DFT results

Ag2GaBiGeO6 in C2, No. 5 by r2SCAN -> mean Bi-site bond distance (CN = 6) 2.345 Å
Bi4GeSe3 in P2/c, No. 13 by r2SCAN -> mean Bi-site bond distance (CN = 6) 3.043 Å
BiNbO4 in P2/c, No. 13 by HSE06 -> mean Bi-site bond distance (CN = 6) 2.377 Å
Ba2LuBiAu2Te6 in C2/m, No. 12 by PBEsol -> mean Bi-site bond distance (CN = 6) 3.113 Å